First-principles data

r2SCAN+SOC gives YSnGe (space group P6_3/mmc) (remark: doubtful) a density of states within about 0.2 eV of the Fermi level of 0.482 states/eV per atom.

r2SCAN meta-GGA gives SnSe (space group I4/mmm) a density of states within about 0.2 eV of the Fermi level of 0.030 states/eV per atom.

HSE06 hybrid DFT gives RuAl5 (space group P-3m1) a density of states within about 0.2 eV of the Fermi level of 0.319 states/eV per atom.

AM05 predicts that Hf3FeRh2 (space group P4/mmm) (-1.2% equibiaxial strain in (001)) has a density of states within about 0.2 eV of the Fermi level of 0.847 states/eV per atom, a spin polarisation near the Fermi level of 10.09 % and a largest spin moment on one atom of 0.839 μB.